Calculated properties

Q: What does DD-PBE0 on HSE06 geometries give for Be on C's site in C [Fd-3m] (charge +1, spin 3/2, about Td symmetry, nucleus: C with 4 C at 1.53 to 1.54 Å, 5.05 Å from the atom with the most spin, mean of 12 alike)?
A: The ¹³C isotropic hyperfine parameter a_iso is 0.49 MHz, the dipolar ¹³C hyperfine coupling constant T (A∥ = a_iso + 2T) is 0.54 MHz and the atomic spin population (Voronoi partitioning) is 0.010 electrons.

Task: estimate the DD-r2SCAN result for a technetium dopant on a zinc site in ZnO (overall spin moment 2 μB when the defect charge is +3, 1 μB when it is +2) (remark: the spin is unsure).
Answer: ΔQ (+3/+2) 2.07 amu^½ Å and ΔR_max between charge states +3 and +2 0.09 Å

Q: What does hybrid DFT (HSE06) give for W on the Al site (W_{Al}) in aluminum nitride (AlN) (charge 0, spin 3/2, about Cs symmetry, nucleus: W with 4 N at 2.00 to 2.18 Å, part of the defect and with the most spin) (remark: transition-metal guests' couplings missed their lab check; the ground state is unsure; the orbital term is left out, and may be large; the isotropic part lacks core polarization; in a test radical the isotropic part was over 25% off the all-electron value)?
A: The axial part b of the tungsten-183 hyperfine interaction (A∥ = a_iso + 2b) is 18.1 MHz.

Q: What does PBEsol (partly with r2SCAN force constants) + T-matrix and Boltzmann transport give for C on the O site (C_{O}) in rutile germanium dioxide (q = -1, S = 1/2, n_def = 1 × 10²⁰ cm⁻³, T = 300 K, RTA solution, no scattering by free electrons or holes) (remark: the same calculation in r2SCAN missed its lab check on dopants that give free carriers; the defect's scattering is probably a little low; leaves out scattering by the defect's spin or reorientation)?
A: The frequency at which the cumulative κ_L reaches 50% of its total is 3.8 THz and the phonon mean free path at 50% cumulative thermal conductivity is 61 nm.

Task: estimate the hybrid DFT (HSE06) result for the Ge-Mn pair (Ge_{Ga}–Mn_{Ga}) in gallium nitride (GaN) (ground-state structure at each charge state q) (remark: not checked against measurements).
Answer: lowest principal value of the force dipole tensor at defect charge q = +1, Fermi level at the top of the valence band (positive when it dilates the crystal) -5.4 eV, elastic dipole tensor, middle principal component, q = +1, E_F at VBM, positive if the defect expands the lattice 3.0 eV and largest principal value of the elastic dipole tensor in charge state +1 with the Fermi level at the VBM (positive for lattice expansion) 4.3 eV

Q: What does DD-RSH-CAM give for interstitial As in MgZn7Se8 [F-43m] (an ordered alloy)?
A: The r_min(As–Zn), charge state q = +1 is 2.35 Å, the r_min(As–Se), charge state q = 0 is 2.31 Å and the r_min(As–Se), charge state q = -1 is 2.35 Å.

Q: What does rev-vdW-DF2 give for the reaction MoOCl4* + Si* → MoOCl3* + SiCl* on Mo(321) precovered with 5.4 Si per nm² (1.11 nm² surface supercell) (remark: this method missed its lab check on clean surfaces' barriers; it may split as it lands; a lower minimum lies just before the saddle; only an estimate, as no saddle converged; the top lies below the separated reactants or products)?
A: The transition-state energy relative to the separately adsorbed reactants is -0.02 eV.

Task: estimate the HSE06 on r2SCAN geometries result for interstitial aluminum at the basal 90° Shockley partial with an carbon core in silicon carbide (SiC) [P6_3mc] (4H polytype, Burgers vector 1/3⟨1-100⟩, line along ⟨11-20⟩, glide plane (0001), core structure: glide set, with the double-period reconstruction, one defect per 12.3 Å of line) (remark: the same calculation in r2SCAN missed its lab check in Si).
Answer: defect–dislocation interaction energy at E_F = E_g/2 above the VBM, attraction counted as positive, charge +1 at the core and +3 in bulk 3.46 eV, segregation energy to the dislocation for charge state +3, sign chosen so that positive means attraction 1.76 eV and segregation energy to the dislocation for charge state +1, sign chosen so that positive means attraction 4.67 eV

Q: What does RPBE-D3//r2SCAN+rVV10 give for the WOCl4/monoclinic ZrO2(-111) adsorption system, bare surface (molecular adsorbate, areal density 0.75 nm⁻²) (remark: not checked against measurements; partly dissociated, with a bond stretched by over 18%)?
A: The adsorption energy E_ads (negative = exothermic) is -2.49 eV.

Q: What does LAK on r2SCAN geometries give for an O atom (bonded to 2 In and 2 Zn; 2.88 Å from the defect) at an O vacancy holding one H (charge -1; as H on metal; the missing O was bonded to 3 In; nearest metals In at 1.8 Å, In at 2.0 Å, In at 3.0 Å, In at 3.5 Å and Zn at 3.5 Å) in amorphous In-Zn-O with In:Zn = 2:1 (remark: such values missed their lab check; a learned potential made the glass; it may ionize in a larger cell; metals trap two of the electrons, and in HSE06 such forms are almost never as stable as charge +1; includes a lasting rearrangement of the glass; the sign means little, as η is near 1)?
A: The ¹⁷O quadrupolar coupling constant C_Q is -2.19 MHz.

Q: What does RPBE ΔSCF on r2SCAN+rVV10 geometries give for a C atom (in C12H31MoN4, which has no bond to the surface; bonded to N and 3 C; one of 2 alike) of reacted Mo(NtBu)2(NMe2)2 (turned into C12H31MoN4 (with H from the slab, with no bond to the surface)) on (0001) surface of ruthenium with every fcc hollow occupied by one hydrogen atom (surface coverage 0.63 nm⁻²) (remark: its lab check passed, but had no case like this; other products may be lower; the hole is probably overscreened in this small cell; a charge-transfer final state, so the main line may lie higher)?
A: The C 1s core-level binding energy relative to E_F (calibrated against one experimental peak) is 286.74 eV.

Q: What does RPBE//r2SCAN+rVV10 give for the reaction Cu(OiPr)* + Cl* + iPrOH(g) → Cu(OiPr)2* + HCl(g) at a top Cu atom (originally bonded to 4 Cl) on CuCl2(001) (1.67 nm² cell) (remark: not checked against measurements; a lower magnetic state may exist; a state may be metastable; its electronic state is in doubt)?
A: The energy change on ligand uptake is 1.47 eV.

Task: estimate the DFT (r2SCAN) result for Ta substituting for W at the (211) twin boundary in C11b WSi2 (solute on the W site 1.6 Å away from the interface plane, boundary area of 0.85 nm² per solute atom) (remark: not checked against measurements).
Answer: E_seg vs. substitutional solute in bulk WSi2 (E_seg < 0: segregation favored) 0.01 eV

Task: estimate the HSE06 on r2SCAN geometries result for an O atom (bonded to 2 Ga and 1 Zn; 2.40 Å from the defect) at an O vacancy holding one H (charge -1; as H on metal; the missing O was bonded to 1 In, 1 Ga and 1 Zn; nearest metals Ga at 1.7 Å, Zn at 1.7 Å, In at 2.4 Å, Ga at 2.6 Å and In at 2.9 Å) in amorphous-phase InGaZnO4 (remark: such values missed their lab check; a learned potential made the glass; it may ionize in a larger cell; metals trap two of the electrons, and in HSE06 such forms are almost never as stable as charge +1).
Answer: ¹⁷O quadrupolar coupling constant C_Q 5.46 MHz

Q: What does RPBE//r2SCAN+rVV10 give for the reaction O-H* + MgCp2 → O-Mg(C5H5)* + CpH (first ligand exchange) on α-Al2O3(0001) bearing 5.1 terminal OH and 5.1 bridging OH per nm² (hydroxylated) (1.37 nm² surface cell) (remark: not checked against measurements)?
A: The energy of reaction ΔE_r at the most favourable site studied (reactants and products both separated) is -1.42 eV.

Task: estimate the DFT (r2SCAN) result for an O dangling bond (backed by one Ge) with added H near the interface of GeO2 on Ge(001) (5.0 Å into the a-GeO2 from interface 2) (remark: one site in one model; this method missed its lab check).
Answer: d(O-H), q = 0 0.965 Å, harmonic O-H stretch wavenumber, charge state 0 3779 cm-1, anharmonic O-H stretch wavenumber, charge state 0 3612 cm-1, harmonic vibrational frequency of the O-D stretch, charge 0 2751 cm-1 and ν_anh(O-D), charge 0 2662 cm-1

Task: estimate the DFT-PBEsol result for In randomly substituted for W in tungsten (W) [Im-3m] (c = 3.0/100 per lattice site).
Answer: atomic RMSD from ideal lattice sites 0.04 Å and ε₁,max over all cells, relative to the perfect crystal at equal volume, ±2 points 0.1 %

Task: estimate the transition-state theory on PBEsol with r2SCAN+rVV10's prefactor result for a single Sn adatom on Ta(110) (remark: the same calculation in r2SCAN+rVV10 missed its lab check on barriers).
Answer: jump rate per path along the easiest diffusion direction at 25 °C 7.6e+07 s⁻¹, jump rate per path along the easiest diffusion direction at 100 °C 5.9e+08 s⁻¹, jump rate per path along the easiest diffusion direction at 250 °C 6e+09 s⁻¹ and jump rate per path along the easiest diffusion direction at 400 °C 2.2e+10 s⁻¹

Task: estimate the r2SCAN+rVV10 result for ZrO2 in the polar orthorhombic Pca2_1 structure with Y replacing 3.12% and Gd replacing 3.12% of the cations, charge-balanced by vacancies on 1.56% of the O sites (σ = 0, single SQS configuration, Zr30YGdO63) (remark: not checked against measurements).
Answer: arithmetic mean of the Voigt and Reuss bulk moduli 204 GPa and modulus of rigidity (Hill average) 100 GPa

Task: estimate the rev-vdW-DF2 + harmonic transition-state theory result for P in-diffusion at Sc-terminated ScSi(010) (axes c < a < b, 1.7 P atoms/nm², from its most stable site on the surface to that 2.15 to 4.3 Å deep) (remark: not checked against measurements; run without spin, though it may be magnetic; the saddle leads to a state with a displaced host atom).
Answer: common logarithm of the first-order rate constant (s⁻¹) at 200 °C -28.1, common logarithm of the first-order rate constant (s⁻¹) at 300 °C -21.0 and common logarithm of the first-order rate constant (s⁻¹) at 400 °C -16.1

Q: What does PBEsol on r2SCAN geometries give for Ag on P's site in MoP [P-6m2] (remark: not checked against measurements)?
A: The heat of solution of silver (references: bulk Ag and bulk P) is 4.03 eV.

Q: What does PBEsol on HSE06 geometries give for the F-F pair (F_{O}–F_{O}) in ordered Hf0.5Zr0.5O2 [Pc] (polar orthorhombic phase, Hf and Zr in alternate (001) planes, charge -1, spin 1/2, on the O site with 1 Hf and 2 Zr at a mean 2.11 Å and the O site with 1 Hf and 2 Zr at a mean 2.11 Å, about C1 symmetry, nucleus: O with 2 Hf at 2.04 to 2.07 Å and 2 Zr at 2.18 to 2.83 Å, 2.18 Å from the atom with the most spin) (remark: this charge is never the stable one)?
A: The isotropic ¹⁷O HFCC is -5.37 MHz, the anisotropic part b of the ¹⁷O hyperfine interaction (A∥ = a_iso + 2b) is -5.59 MHz, the eQV_zz/h at the ¹⁷O nucleus is 1.54 MHz and the atomic spin population (Voronoi partitioning) is 0.070 electrons.

Task: estimate the optB86b-vdW on r2SCAN geometries result for interstitial Cr in Ti2AlC [P63/mmc] (remark: not checked against measurements).
Answer: Cr defect formation energy (reference: elemental bulk Cr) 2.23 eV

Q: What does harmonic transition-state theory on RPBE//rev-vdW-DF2 give for the reaction Cu(hfac)(cod)* → Cu(CF3C(O)CC(CF3)O)(cod)* + H* on Al-terminated θ-CuAl2(001) precovered with 1.6 CH3CH(CH2)CH3 per nm² (1.83 nm² cell, cod: 1,5-cyclooctadiene, hfac: hexafluoroacetylacetonate) (remark: the layer has a lower arrangement that the search missed; the layer rearranges into a lower form than its reference; may be too fast, as any rise to the separated fragments isn't counted)?
A: The log10 of the reactive sticking probability at 300 °C, assuming no blocking by the layer is -19.5.